Computed values

Task: estimate the r2SCAN result for cubic vacancy-ordered double perovskite Rb<sub>2</sub>TeI<sub>6</sub>.
Answer: mass density 4.319 g/cm^3, avg. NN distance r<sub>NN</sub> 3.218 angstrom, unit-cell edge length a 11.77 angstrom and average of the 12 shortest interatomic distances from the Rb site 4.161 angstrom

Task: estimate the GFN1-xTB (tight binding) result for trigonal W<sub>4</sub>S<sub>3</sub>Se<sub>5</sub> (P3m1) (P3m1 ordered phase, 30% dissimilar pairs).
Answer: computed bandgap energy 1.19 eV